- ordered ZnSiP0.5As1.5 in #5, +1% biaxial strain in the (001) plane: r2SCAN longest distance from P to its first shell of neighbours 2.377 Å, strain normal to the (001) plane -0.667 %
- CdSnPAs in #24, -1% biaxial strain in the (100) plane: r2SCAN longest distance from P to its first shell of neighbours 2.574 Å, strain normal to the (100) plane 1.138 %
- Ti4PAsBiSb in #10, -3% biaxial strain in the (001) plane: r2SCAN longest distance from P to its first shell of neighbours 2.400 Å, strain normal to the (001) plane 3.063 %
- Ga4NP2As in #8, +2.4% biaxial strain in the (001) plane: r2SCAN longest distance from P to its first shell of neighbours 2.420 Å, strain normal to the (001) plane -1.773 %
- InGa2P3 in #36: r2SCAN longest distance from P to its first shell of neighbours 2.554 Å
- OsSi4P4 in #1, -3% uniaxial strain along [010]: r2SCAN longest distance from P to its first shell of neighbours 2.425 Å, mean transverse strain 0.705 %
- ordered NbAs0.25P0.75 in #25, -3% biaxial strain in the (001) plane: r2SCAN longest distance from P to its first shell of neighbours 2.531 Å, strain normal to the (001) plane 3.060 %
- CdP2 in #33, -1.2% biaxial strain in the (001) plane: HSE06 longest distance from P to its first shell of neighbours 2.203 Å, strain normal to the (001) plane 1.143 %